DFT results

Calculations on the (101) surface of BeZnSn2As4 in I-42m (ending in half a plane of Zn over As, from the bulk band edges) with DFT-HSE06 yield an ionization potential of 5.05 eV. Calculations on the (110) surface of Rb2CuBr2Cl2 in Cmce (ending in Cl over Br, from the bulk band edges) with DFT-HSE06 yield an ionization potential of 7.16 eV. Calculations on the (111) facet of Fe5O8 in C2/m (top layer O, then Fe2O2, O and Fe, from the bulk band edges) with DFT-r2SCAN yield an ionization potential of 6.20 eV. Calculations on the (001) facet of C4H6DyFO6 in C2/m (top layer half a layer of F, then 2 H, from the bulk band edges) with DFT-HSE06 (remark: 4f levels left out) yield an ionization potential of 8.73 eV. Calculations on the (10-1) facet of cesium tetrachloroaurate(III) in C2/c (top layer Cl, then Cl and CsAu, from the bulk band edges) with r2SCAN+rVV10 yield an ionization potential of 7.37 eV. With DFT-HSE06, we obtain for the (10-1) facet of cesium tetraiodomercurate(II) in P2_1/m (top layer Cs, then I, from the bulk band edges) an ionization potential of 5.67 eV. With DFT-HSE06, we obtain for the (10-12) facet of MgBe2N2 in P-3m1 (top layer half a layer of Mg, then Be, from the bulk band edges) an ionization potential of 3.97 eV. Calculations on the (100) facet of YCrO4F in C2/m (top layer O, then F and Cr, from the bulk band edges) with DFT-HSE06 yield an ionization potential of 10.36 eV.